According to PBEsol, Al₂LuO₆Y (P4/mmm) (at p = 1.5 GPa) has an electron band mass of 0.44 m₀.
According to PBE, C₃Si₂Ti (I4̄m2) (remark: doubtful) has an electron band mass of 0.31 m₀.
At the r2SCAN level, O₅PbW (Pm) shows an electron band mass of 0.54 m₀.
According to PBEsol, F₆MnNa₂ (Fm3̄m) (remark: doubtful) has an electron band mass of 6.47 m₀.
According to PBEsol, Ga₂InN₇Sc₂Y₂ (Imm2) (+2% biaxial strain parallel to (010)) has an electron band mass of 0.36 m₀.
According to PBEsol, LaNaO₆Ti₂ (P4/mmm) (remark: doubtful) has an electron band mass of 0.60 m₀.
According to rev-vdW-DF2, Mo₄Se₅Te₃ (Pm) (remark: doubtful) has an electron band mass of 0.74 m₀.
According to PBE, AsLi₂O₆Ta (R3̄) has an electron band mass of 0.68 m₀.
At the PBE level, HfO₆SnSr₂ (I4/m) shows an electron band mass of 0.39 m₀.
At the mBJ level, Y2GaAlO6 (P-6m2) (on the lattice of Sc2GaAlO6) shows an electron band mass of 0.62 m₀.
According to PBE, GeO₄Si (C222₁) has an electron band mass of 0.54 m₀.
At the PBE+D3(BJ) level, Cd₃SSeTe (Cc) shows an electron band mass of 0.08 m₀.
According to PBE, TaNbO5 (I4mm) (at 6 GPa) has an electron band mass of 0.39 m₀.
According to PBEsol, Al₈AsP₇ (Cm) (remark: doubtful) has an electron band mass of 0.20 m₀.
At the r2SCAN level, MoO₈W₃ (P6̄m2) shows an electron band mass of 0.63 m₀.
According to r2SCAN, Bi₂Ge₂Te₅ (Cm) (remark: doubtful: the gap is so narrow that the bands may be inverted) has an electron band mass of 0.10 m₀.
According to PBEsol, Al₂BaO₆Sn (R32) (at p = 5 GPa) (remark: doubtful: the gap is so narrow that the bands may be inverted) has an electron band mass of 0.19 m₀.
At the PBE+D3 level, Al₃As₅Ga₃P (P3m1) (fixed In₃Al₃PAs₅ cell) shows an electron band mass of 0.04 m₀.
At the GFN1-xTB (tight binding) level, WMoS2Se2 (Pm) (+3% biaxial strain in the (001) plane, other dimensions held) shows an electron band mass of 0.91 m₀.
At the PBE level, Br₃Cs₂Ge₂I₃ (Pmmm) shows an electron band mass of 0.11 m₀.
According to PBE, OSeZr (P4̄m2) (fixed ZrOS cell) (remark: doubtful: it relaxed to a cell whose proportions differ from the given one's by over 8%) has an electron band mass of 0.46 m₀.
At the PBE+D3(BJ) level, S₅Se₃Sn₄ (P3m1) (-1% biaxial strain parallel to (0001)) (remark: doubtful: the gap is so narrow that the bands may be inverted) shows an electron band mass of 0.33 m₀.
According to PBE, LiNa₅S₆ (Amm2) (-1.5% biaxial strain parallel to (001)) has an electron band mass of 0.35 m₀.
According to WC, C₂HfSi (P6₃mc) (+1.6% biaxial strain parallel to (0001)) has an electron band mass of 0.33 m₀.